We ran r²SCAN on HSE06 geometries on N_i in beta-Si3N4 (P63/m, #176) (charge +2, spin 1/2, about Cs symmetry, nucleus: N with 3 Si at 1.68 to 1.76 Å, 3.35 Å from the atom with the most spin, mean of 2 alike) (remark: in a test radical the isotropic part was over 25% off the all-electron value) and found that its isotropic ¹⁴N hyperfine coupling a is 3.66 MHz and its axial ¹⁴N hyperfine coupling b (A∥ = a + 2b) is 1.53 MHz.